[Tersoff (force field)] zinc-blende SiGe (F-43m): ΔE (vs. Cm phase) = 1.01 meV/atom
[rigid-ion Morse (force field)] MgZnO2 (R-3m): ΔE (vs. Cm phase) = -94.97 meV/atom
[non-SCC DFTB (tight binding)] moissanite-6H (silicon carbide): ΔE (vs. Cm phase) = -510.1 meV/atom